Computed values

According to LAK, ordered Zr0.5Ti0.5Si2 in Amm2, No. 38 ((1,1) superlattice) has a DOS near EF (about ±0.4 eV) of 0.249 states/eV per atom.
According to PET-OMAD-S (machine-learned potential), AgCuZrS3 (silver copper zirconium sulfide) in Cmcm, No. 63 has a mean atomic volume of 18 Å^3/atom.
According to GGA-PBEsol, VPdPt in Pmmm (1 + 1 superlattice) has a mean atomic volume of 14 Å^3/atom.
According to HSEsol, a two-dimensional crystal of tantalum diselenide (bilayer, one layer rotated by 180°, Se directly above Se) has a calculated bandgap energy of 0.0 eV.
According to LDA, RbCuC2 (rubidium copper carbide) in P42/mmc, No. 131 has a photon energy at which the absorption coefficient reaches 10 μm⁻¹ of 2.159 eV, an optical reflectivity at a wavelength of 589 nm of 23.54 %, a real refractive index (589 nm) of 2.847, a 589 nm extinction coefficient of 0.307, a real refractive index (193 nm) of 1.640 and a 193 nm extinction coefficient of 0.517.
According to r²SCAN, MgCdTeSe in P4mm, No. 99 ((4,4) superlattice) has a theoretical density of 5.747 g/cm³, an average nearest-neighbor distance ⟨dNN⟩ of 2.795 angstrom, a cell length a of 4.118 angstrom, a unit cell dimension c of 23.40 angstrom, a Te–neighbour distance averaged over the 6 closest atoms of 2.984 angstrom and a Se–neighbour distance averaged over the 6 closest atoms of 2.853 angstrom.
According to GGA-PBEsol, Sc4CuAuZnAl in R-3m, No. 166 ((2,2) superlattice) has a DOS near EF (about ±0.4 eV) of 0.872 states/eV per atom.
According to LDA, a two-dimensional crystal of TaNbCSe2 (parallel-stacked bilayer, Se on top of Se) (remark: doubtful) has a vacuum work function of 5.3 eV.
At the GGA-PBEsol level, Ti4AlGaO2 (titanium aluminum gallium oxide) in P-6m2, No. 187 ((1,1) superlattice) shows a mean atomic volume of 13 Å^3/atom.
At the EAM (force field) level, intermetallic Ti4CoCuAl4 in P4mm, No. 99 ((2,2) superlattice) shows a polycrystalline shear modulus in the Voigt-Reuss-Hill approximation of 31.16 GPa, an E_VRH of 82.95 GPa, a VRH Poisson's ratio of 0.331, a longitudinal sound speed in the polycrystalline material of 5.326 km s⁻¹, a transverse elastic wave velocity in the polycrystal of 2.677 km s⁻¹ and a θD from elastic constants of 353.9 K.
According to rigid-ion Morse (force field), ZrSnGe2O8 in Cmmm, No. 65 ((2,2) superlattice) has a mean atomic volume of 11 Å^3/atom.
At the r²SCAN level, Sn3SSeTe in Imm2, No. 44 shows a ΔHf of -0.3 eV atom⁻¹.